Simulation summary

Compound & System & Method & Remark & Shift in adsorption energy vs. the clean surface (positive if weaker) [eV] \\
\hline
atomic H adsorbed on Ir(111) precovered with 2.5 (MeCp) per nm² & supercell area of 1.61 nm² & optB88-vdW//rev-vdW-DF2 & the same calculation in rev-vdW-DF2 missed its lab check on clean surfaces; the clean surface's cell may differ in width & 0.08 \\
H2 adsorbed on Ru(0001) with a precoverage of 9.8 CO nm⁻² & supercell area of 1.02 nm² & RPBE//rev-vdW-DF2 & the same calculation in rev-vdW-DF2 missed its lab check on clean surfaces; it may split as it lands & 0.31 \\
Ni(Me-amd)2 adsorbed on Al/Ni-terminated NiAl(110) precovered with 21.9 Ni per nm² & 1.64 nm² cell, Me-amd: N,N'-dimethylacetamidinate & RPBE//rev-vdW-DF2 & the same calculation in rev-vdW-DF2 missed its lab check on clean surfaces; the surface itself rearranges; may include the slab's own magnetism; the program warned about an electronic state; it binds differently on the clean surface & -0.33 \\
HI adsorbed on the Mo(110) surface precovered with 6.2 × 10^14 I atoms/cm² & supercell area of 1.12 nm² & rev-vdW-DF2 & this method missed its lab check on clean surfaces; an adsorbed state may be short-lived & 0.60 \\
chd adsorbed on Rh(111) precovered with 1.9 acac per nm² & 1.57 nm² cell, acac: acetylacetonate, chd: 1,3-cyclohexadiene & rev-vdW-DF2 & this method missed its lab check on clean surfaces; the clean surface's cell may differ in width & 0.36 \\
Ir(EtCp)(cod) adsorbed on Al/Ir-terminated IrAl(110) precovered with 4.5 Al per nm² & 1.79 nm² cell, cod: 1,5-cyclooctadiene & r2SCAN+rVV10//rev-vdW-DF2 & the same calculation in rev-vdW-DF2 missed its lab check on clean surfaces; it binds differently on the clean surface & -1.99 \\
atomic H adsorbed on Ni/Si-terminated NiSi(111) precovered with 0.6 iPr-dad per nm² & 1.54 nm² cell, iPr-dad: 1,4-diisopropyl-1,4-diazabutadiene & RPBE//rev-vdW-DF2 & the same calculation in rev-vdW-DF2 missed its lab check on clean surfaces; the clean surface's cell may differ in width & 0.03 \\
Al(C2H5)3 adsorbed on Al-terminated θ-CuAl2(001) precovered with 2.2 dmap per nm² & 1.83 nm² cell, dmap: 1-dimethylamino-2-propoxide & r2SCAN+rVV10//rev-vdW-DF2 & the same calculation in rev-vdW-DF2 missed its lab check on clean surfaces; the surface itself rearranges; it may split as it lands; the clean surface's cell may differ in width; it binds differently on the clean surface & 0.09 \\